First-principles data

Compound & Case & Functional & Remark & γDW (shear, Frenkel-Kontorova) [eV/nm] & Formation energy of a tensile domain wall within the FK model [eV/nm] & FK-model width of a tensile domain boundary [nm] \\
\hline
AP-stacked bilayer CdCl₂ along the sliding path from AbC AcB to AbC BaC & site letters run upward through the stack, cations lowercase and anions uppercase & r²SCAN+rVV10 & not checked against measurements & 0.409 & 0.702 & 4.78 \\
parallel bilayer of GaSe-type GaTe sliding from AbbA BccB to AbbA CaaC stacking & site letters run upward through the stack, cations lowercase and anions uppercase & optB86b-vdW & not checked against measurements; sensitive to the choice of valence shells & 0.716 & 1.148 & 6.07 \\
bilayer of SnSSe (S-Sn-Se from the bottom) on SnSSe (Se-Sn-S from the bottom) sliding from AcB CaB to AcB AbC stacking & site letters run upward through the stack, cations lowercase and anions uppercase & DFT (LDA) & not checked against measurements & 0.890 & 1.451 & 4.76 \\
an antiparallel bilayer of CdI2-type PbBr2 sliding from AbC AcB to AbC BaC stacking & sites lettered from the bottom, anions in capitals & rev-vdW-DF2 & not checked against measurements; sensitive to the choice of valence shells & 0.361 & 0.594 & 3.57 \\